Computed values

When Pb substituting for Ge (site 1 of 6) in GeS2 in Pc (1 in 12) is calculated with GW (G₀W₀@r2SCAN), the calculated widest gap near the Fermi level is 2.632 eV and the calculated gap between filled and empty levels is 2.632 eV. Experiment gives undoped GeS2 (phase not stated) a band gap of 3.4 eV.